Computed values

Within r2SCAN+rVV10, a freestanding (101)-oriented tetragonal HfO2 (P42/nmc) thin film with a thickness of 6 cation layers (indexed on a 3.6 × 3.6 × 5.2 Å cell, bare, doped with 1 Ce for Hf per 45 Å² cell, dopants in the outermost cation layer) (remark: this method missed its lab check; the doped film is only metastable) is found to have a segregation energy from the film's middle (negative if favorable) of -1.211 eV per Ce.